DFT results

The Zr_C defect in β-carborundum (+2 charge state, Zr relaxes to an interstitial-like position next to the vacated site) was studied in PBEsol (partly with r2SCAN force constants) + T-matrix (remark: not checked against measurements; the defect's scattering is probably a little low; a charged defect's resonance can depend on the cell's size; from a small supercell, whose images affect the defect strongly), where its f_res,min from the phonon scattering phase shifts, sharp or broad resonance equals 4.6 THz.